First-principles data

HSE06 (relaxed in HSE06) predicts that the Cl dopant at the O site of amorphous Ga-Zn-O with cation ratio Ga:Zn = 2:1 (remark: a learned potential made the glass; not checked against measurements) has a standard deviation over sites of the Fermi level, counted upwards from the conduction band minimum, at which the ion takes two electrons and parts into a neutral O vacancy and a distant ion (charge +1) of 0.37 eV. HISS predicts that Cl on O's site in amorphous InGaZnO4 (cooled at 270 K/ps) (remark: a learned potential made the glass; not checked against measurements) has a standard deviation over sites of the Fermi level, counted upwards from the conduction band minimum, at which the ion takes two electrons and parts into a neutral O vacancy and a distant ion (charge +1) of 0.39 eV.